Calculated properties

| compound | space group | system | theory | remark | result |
|---|---|---|---|---|---|
| polar orthorhombic (Pca21) ZrO2 with N on 3.12% of the anion sites and compensating vacancies on 1.56% of the O sites | - | (111) thin film, ε_biaxial = -2%, Zr32O61N2 supercell, coherent switching via Pbcm with oxygen passing through the cation layers | r2SCAN+rVV10 | this method missed its lab check; real films switch at far lower fields | forward-switching intrinsic Ec, from the steepest gradient of the energy–polarization path 14.4 MV/cm; intrinsic Ec from the steepest slope of the path (backward) 14.1 MV/cm |
| the reaction CH3C(O)CHCCH2* → CH3CCHCCH2* + O* on Al/Cu-terminated η2-CuAl(001) (axes b < c < a) | - | - | rev-vdW-DF2 | not checked against measurements | reaction energy with each species adsorbed separately -0.35 eV |
| Cl added to a regular Si-Si bond near the nitridated SiO2/Si(001) interface | - | distance from interface 1 into the Si: 1.2 Å | HSE06 hybrid DFT | one site in one model | net spin moment, q = -1 0.00 μ_B; length of the shortest bond formed by the Cl atom, with Si, charge state -1 2.489 angstrom; Q(Cl) from IAO analysis, charge state -1 -0.50 e |
| amorphous In-Ga-Zn-O (In:Ga:Zn = 3:1:1) | - | In atom (neighbours O at 2.12, 2.17, 2.19, 2.21 and 2.40 Å; H at 1.91 Å; nearest metal In at 3.12 Å; 1.91 Å from the defect) at an O vacancy holding two H (charge 0; as two H on metals; the missing O was bonded to 3 In and 1 Zn; nearest metals In at 2.1 Å, In at 2.1 Å, Zn at 2.3 Å, In at 2.5 Å and Zn at 2.9 Å) | LAK on r2SCAN geometries | such values missed their lab check, which had only other elements; a learned potential made the glass | ¹¹⁵In nuclear quadrupole coupling constant (C_Q) 124 MHz; asymmetry parameter η of the electric field gradient tensor 0.78 |
| Si-O bond breaking by aqueous HF/HCl etchant in the Si(CH3)2(OH)-OSi(OH)3 cluster model of low-k carbon-doped oxide | - | explicit solvation by 3 extra waters, 1 molar etchant in preassociated form, associative channel | ωB97M-V/SMD//B3LYP-D4 | this method missed its lab check | activation free energy at 25 °C (largest rise from the reactants or any earlier minimum) 53.5 kJ mol⁻¹; per-bond log10 TST rate (rate in s⁻¹) for 1 M preassociated etchant at T = 25 °C 3.4 |
| silicon carbide | #186 | Ge on Si's site at the Si core of the Frank partial of vacancy type, polytype 4H, Burgers vector b = 1/4[0001], line sense ⟨11-20⟩, fault lying in (0001), best core structure located, defects 12.3 Å apart along the core | HSE06 on r2SCAN geometries | the same calculation in r2SCAN missed its lab check in Si | defect–dislocation binding energy at EF = EV + 0.59 eV, positive for attraction 0.62 eV; defect–dislocation binding energy at EF = EV + 2.27 eV, positive for attraction 0.41 eV |
| amorphous In-Ga-Zn-O (In:Ga:Zn = 1:4:1) | - | O atom (bonded to 2 Ga and 1 Zn; 3.35 Å from the defect) at interstitial H (charge -1; as H on metal; nearest metals Ga at 1.6 Å, Ga at 1.8 Å, Zn at 2.8 Å, Ga at 3.1 Å and In at 3.2 Å) | r2SCAN meta-GGA | not checked against measurements; a learned potential made the glass; usually not the lowest form at this charge; without the cell's charged background, about 0.2 eV higher per unit of positive charge; with the core hole its sign may differ | initial-state O 1s core-level binding energy shift relative to the O average in the defect-free film -0.28 eV; initial-state O 1s core-level shift (CLS) from the same atom's binding energy in the pristine structure -0.03 eV |
| gaseous Rh(thd)(CO) | - | name: carbonyl(2,2,6,6-tetramethyl-3,5-heptanedionato)rhodium | binary-encounter-Bethe (BEB) theory on G0W0 levels//ωB97X-D3(BJ) | not checked against measurements | σ_ion (total, electron impact, 50 eV) 40.7 Å²; σ_ion (total, electron impact, 70 eV) 43.3 Å²; σ_ion (total, electron impact, 100 eV) 42.5 Å²; σ_ion (total, electron impact, 200 eV) 34.3 Å²; σ_ion (total, electron impact, 500 eV) 20.4 Å²; σ_ion (total, electron impact, 1000 eV) 12.5 Å² |